Calculated properties

[r2SCAN+rVV10] magnesium-doped HfO2, antipolar orthorhombic phase (Pbca), 6.25% of cation sites doped, 3.12% of oxygen sites vacant as compensation, 0% biaxial strain relative to the polar phase's (111) plane, lowest-energy orientation for this phase, one Hf30Mg2O62 SQS cell: average AIM (Bader) charge of Mg = 1.77 e, average AIM (Bader) charge of Hf = 2.72 e, average AIM (Bader) charge of O = -1.38 e
[r2SCAN+rVV10] monoclinic (P21/c) Hf0.5Zr0.5O2 with Mg on 3.12% of the cation sites, compensating vacancies on 1.56% of the O sites and uncompensated vacancies on 1.56% of the O sites, stress-free, one quasi-random Zr16Hf15MgO62 cell: average AIM (Bader) charge of Mg = 1.77 e, average AIM (Bader) charge of Hf = 2.70 e, average AIM (Bader) charge of Zr = 2.62 e, average AIM (Bader) charge of O = -1.36 e
[r2SCAN+rVV10] Mg-doped polar orthorhombic Hf0.5Zr0.5O2 (Pca2₁) with Mg on 6.25% of cation sites and charge-compensating vacancies on 3.12% of O sites, -2% biaxial strain relative to the polar phase's (001) plane, lowest-energy orientation for this phase, one Hf15Zr15Mg2O62 SQS cell: average AIM (Bader) charge of Mg = 1.76 e, average AIM (Bader) charge of Hf = 2.72 e, average AIM (Bader) charge of Zr = 2.68 e, average AIM (Bader) charge of O = -1.36 e
[r2SCAN+rVV10] Mg-doped polar orthorhombic Hf0.25Zr0.75O2 (Pca2₁) with Mg on 6.25% of cation sites and charge-compensating vacancies on 3.12% of O sites, σ = 0, single SQS configuration, Zr23Hf7Mg2O62: average AIM (Bader) charge of Mg = 1.77 e, average AIM (Bader) charge of Zr = 2.68 e, average AIM (Bader) charge of Hf = 2.73 e, average AIM (Bader) charge of O = -1.36 e
[r2SCAN+rVV10] tetragonal (P42/nmc) HfO2 doped with Mg on 3.12% of the cation sites, with compensating vacancies on 1.56% and uncompensated vacancies on 1.56% of the O sites, σ = 0, single SQS configuration, Hf31MgO62 (remark: the tetragonal cell is distorted, and is tetragonal only on average): average AIM (Bader) charge of Mg = 1.77 e, average AIM (Bader) charge of Hf = 2.69 e, average AIM (Bader) charge of O = -1.38 e